DFT results

DFT (PBEsol) predicts that AlB3Sb2As2 (space group Cmm2) has an AlB3Sb4–AlB3As4 mixing energy (P-43m endmembers as reference) of 45.84 meV per atom. PBEsol+D3 gives AlB3Sb3As (space group R3m) (remark: doubtful: it includes the strain energy of another functional's geometry) an AlB3Sb4–AlB3As4 mixing energy (P-43m endmembers as reference) of 30.14 meV per atom.